amorphous Ga-Zn-O with Ga:Zn = 2:1, O atom (bonded to 2 Ga and 1 Zn; 3.19 Å from the defect) at interstitial H (charge +1; as a hydroxyl; nearest metals Ga at 2.3 Å, Ga at 2.5 Å, Ga at 2.5 Å, Ga at 2.7 Å and Zn at 2.8 Å) by r2SCAN meta-GGA (remark: such values missed their lab check; a learned potential made the glass; includes a lasting rearrangement of the glass) → ¹⁷O NMR quadrupolar coupling parameter C_Q 4.04 MHz, asymmetry parameter η of the electric field gradient tensor 0.59